DFT results

* cubic diamond (C), Ga substitutional, ground-state configuration in each charge state: DD-r2SCAN ΔV_rel (q = -1, EF = EV) 10.8 Å³, trace of the relaxation volume tensor for q = -1, EF at the CBM 10.0 Å³, strain derivative of the defect formation energy, dE_f/dε, for biaxial tension in the (001) plane, q = -1, EF at the VBM -566 meV/%, strain derivative of the defect formation energy under uniaxial tension along [110], charge state -1, Fermi level at the VBM -280 meV/%
* adsorbed H atom on the bare (111) surface of rhodium, surface coverage 1.01 /nm²: RPBE (remark: the same calculation in r2SCAN+rVV10 missed its lab check) adsorption energy, negative when adsorption is favourable -2.67 eV, binding energy relative to ½ H2 (negative = more stable than ½ H2) -0.38 eV
* monoclinic HfO2 [P21/c], interstitial N next to interstitial N, charge +4, Ci symmetry, local vibrational mode: the highest of 5, shared by the defect's N and N: r2SCAN (remark: its lab check passed, but had no case like this) wave number within the harmonic approximation 1028 cm⁻¹, vibrational frequency in the harmonic approximation with both defect N atoms labeled as ¹⁵N rather than ¹⁴N 1000 cm⁻¹
* 2H-MoSe2 (P63/mmc) with Re on 3.12% of the Mo sites (5.0×10²⁰ cm⁻³), bulk layered crystal, periodic array of neutral dopants, at the undoped r2SCAN+rVV10 lattice, no spin-orbit coupling: LAK on r2SCAN+rVV10 geometries (remark: not checked against measurements) total magnetization per dopant atom 0.74 μ_B, local magnetization on Re 0.37 μ_B, magnetic moment on the ligands of Re 0.01 μ_B
* CH3CH* dissociation into CH3* + CH* on the silicon-terminated (210) surface of TiSi (b < c < a setting): optB88-vdW//rev-vdW-DF2 (remark: not checked against measurements) reaction energy E_rxn, non-interacting separate adsorbates 0.55 eV
* diamond cubic Si [Fd-3m], interstitial C next to interstitial C, charge -1, spin 1/2, about Cs symmetry, nucleus: Si with 4 Si at 2.32 to 2.36 Å, 5.12 Å from the atom with the most spin, mean of 2 alike: HSE06 (remark: the isotropic part lacks core polarization) isotropic part of the ²⁹Si hyperfine tensor -16.9 MHz, silicon-29 dipolar hyperfine coupling constant (A∥ − A_iso)/2 -1.83 MHz
* gas-phase formation of SH⁻ from Mg(SH)⁻ by loss of atomic Mg: ωB97M-V//ωB97X-D3(BJ) (remark: not checked against measurements) reaction energy for dissociation at 0 K 1.03 eV
* a-Si3N4 surface bearing 4.3 NH2 groups and 4.3 NH groups per nm², reaction [C5H9O2]* + MoO2Cl2 → Cl* + [C5H9O2]MoO2Cl at a full inhibitor layer of pivalic acid (bound by tBuCOOH + NH2* → C5H9O2* + NH3; 3.4 per nm²), less one molecule per cell,, 1.16 nm² supercell: HSE06-D3(BJ)//r2SCAN+rVV10 (remark: not checked against measurements; its edge-sharing tetrahedra may be unusually reactive; one patch of a glass that a learned potential made; the slab has a lower form) reaction energy to the adsorbed products, relative to the separated reactants -0.27 eV, reaction energy from the separated reactants to the separated products 0.34 eV
* O-deficient, Fe-doped monoclinic Hf0.5Zr0.5O2 (P21/c), 18.8% of cation sites holding Fe and 4.69% of O sites empty for charge neutrality, zero stress, one Hf13Zr13Fe6O61 special quasirandom structure (SQS): r2SCAN+rVV10 (remark: an electronic state is unsure) average Born effective charge of Fe 3.61 e, average Born effective charge of Hf 5.16 e, average Born effective charge of Zr 5.27 e, average Born effective charge of O -2.58 e
* YPdGe [Imm2], r2SCAN-optimized geometry with lattice parameters a < c < b: LAK vF (Fermi-surface average) 4.94 ×10⁵ m/s
* α-cristobalite SiO2(101) with 4.9 F per nm², etch step (*O)2SiF2 + FNO(g) → (*O)SiF3 + *ONO (FNO breaking the Si-O back bond; once the site has reacted with 1 HF), 1.63 nm² cell: rev-vdW-DF2//r2SCAN+rVV10 (remark: r2SCAN+rVV10 missed its lab check on barriers; a lower path may exist) activation energy Ea with respect to the adsorbed reactant state 0.49 eV, transition-state energy relative to the separated reactants 0.34 eV, reverse activation energy 0.51 eV, overall energy barrier (largest rise from any state to a later one) 0.49 eV
* dissociation of Co(CH3N(CH2)CH2CH2N(CH3)CH3)* into Co* and CH3N(CH2)CH2CH2N(CH3)CH3* on Si-terminated CoSi2(111): harmonic transition-state theory on r2SCAN+rVV10//rev-vdW-DF2 (remark: the same calculation in rev-vdW-DF2 missed its lab check on barriers) log10(k1/s⁻¹), forward step, T = 200 °C 4.4, log10(k1/s⁻¹), forward step, T = 300 °C 5.9, log10(k1/s⁻¹), forward step, T = 400 °C 7.0, log10 kb (s⁻¹ per site, unit coverages) at 300 °C 6.6
* one Ir atom on free-standing monolayer 1H-MoSe2 with O in place of one Se of the upper face, where it lands from below: r2SCAN+rVV10 Bader charge on the Ir atom -0.08 e, Hirshfeld spin population of Ir, N↑ − N↓ 0.53 μ_B, total magnetization 1 μ_B, closest Ir–Se distance 2.33 Å, closest Ir–Mo distance 2.71 Å
* wurtzite GaN [P63mc], Cr on Ga's site, in its lowest form at each charge: HSE06 (remark: not checked against measurements) ΔV_rel (q = +1, EF = EV) -0.7 Å³, trace of the relaxation volume tensor for q = +1, EF at the CBM 5.4 Å³, strain derivative of the defect formation energy, dE_f/dε, for biaxial tension in the (001) plane, q = +1, EF at the VBM -19 meV/%, strain derivative of the defect formation energy under uniaxial tension along [100], charge state +1, Fermi level at the VBM -6 meV/%
* gas-phase dissociative ionization e⁻ + ScMe2 → ScMe⁺ + CH3 + 2 e⁻: r2SCAN-D4//ωB97X-D3(BJ) (remark: not checked against measurements) thermodynamic threshold energy at 0 K 8.63 eV
* gas-phase reaction MoO2Br2 + SiH3OH → MoO(OSiH3)(OH)Br2, second reactant: a molecular model of a lone silanol, in its smallest model; surface modeled: silica: PW6B95-D3(BJ)//ωB97X-D3(BJ) (remark: not checked against measurements) enthalpic barrier at 298 K from infinitely separated reactants along the singlet reaction path 60.2 kJ/mol
* CdTe (110) [F-43m], relaxed 1×1 slab, Cd–Te-terminated on both sides, thickness 18.5 Å, interlayer spacing 2.32 Å at the cleavage plane: r2SCAN (remark: may be a surface state) ionization potential (IP) of the highest occupied state 5.53 eV
* gas-phase reaction Ru(C6H6)(chd) → Ru(C6H6) + chd, chd: 1,3-cyclohexadiene: RPBE//PBE0-D3(BJ) (remark: not checked against measurements) ΔrH(298 K) 293.6 kJ/mol
* monoclinic ZrO2, substitutional Mo impurity at the Zr site, M_tot = 1 μ_B at q = +1, M_tot = 2 μ_B at q = 0: r2SCAN (remark: such values missed their lab check) reorganization energy in charge state +1, from the optimized geometry of charge state 0 0.88 eV, electron–phonon coupling strength (Huang–Rhys factor) in charge state +1, from the geometry of charge state 0 16, effective phonon energy at charge +1, +1/0 configuration coordinate 46 meV, reorganization energy in charge state 0, from the optimized geometry of charge state +1 0.93 eV, electron–phonon coupling strength (Huang–Rhys factor) in charge state 0, from the geometry of charge state +1 18, effective phonon energy at charge 0, +1/0 configuration coordinate 46 meV
* Ta2C [P-3m1], vacancy-assisted Mo migration, on the Ta sublattice, in a pair with one Ta vacancy: HSE06 on r2SCAN geometries (remark: not checked against measurements; a hybrid on so coarse a k-mesh is unreliable in a metal; activation energies built on it missed their lab check) migration barrier within the (001) plane 3.52 eV, peak energy of the highest impurity–vacancy exchange step, measured from the most strongly bound impurity–vacancy pair 3.52 eV
* indium-doped SiGe (F-43m) with a dopant concentration of 3.7×10²⁰ atoms/cm³ (1.56% of the silicon replaced), ordered alloy, periodic dopants in charge state q = 0, undoped lattice parameters from r2SCAN, w/o SOC: TASK on r2SCAN geometries (remark: the same calculation in HSE06 missed its lab check) optical effective mass of the valence-band holes 0.293 m0, bare plasma energy 1.31 eV
* the reaction SiO* → O* + Si* on Si-terminated Mo3Si(110): rev-vdW-DF2 dTS(O-Si), breaking bond 2.29 Å, abs(ν_imag) at the TS, rigid slab 148 cm⁻¹, Bader charge on the adsorbate in the transition state (net) -1.31 e, ΔZPE‡ (forward) -0.03 eV
* otherwise hydrogen-covered silicon (110) surface, reaction SiH3* → SiH* + H2(g) (elimination from an adsorbed fragment; the group's H leaves with one of its own H atoms) at two bonded surface atoms (Ge-SiH3 and Ge-H), 1.25 nm² surface cell: ωB97M-V//r2SCAN+rVV10 (remark: not checked against measurements) barrier height 2.25 eV, ΔE‡_rev (adsorbed products) 0.19 eV
* gas-phase proton-transfer reaction MoO2F2 + N2H4 → MoO2(NH2NH)F + HF: transition-state theory with Eckart tunneling on r2SCAN-D4//ωB97X-D3(BJ) (remark: the same calculation in ωB97M-V missed its lab check on rates) log10 of the high-pressure-limit rate constant (cm³ molecule⁻¹ s⁻¹) at 100 °C -14.8, log10 of the high-pressure-limit rate constant (cm³ molecule⁻¹ s⁻¹) at 200 °C -14.7, log10 of the high-pressure-limit rate constant (cm³ molecule⁻¹ s⁻¹) at 300 °C -14.7, log10 of the high-pressure-limit rate constant (cm³ molecule⁻¹ s⁻¹) at 400 °C -14.6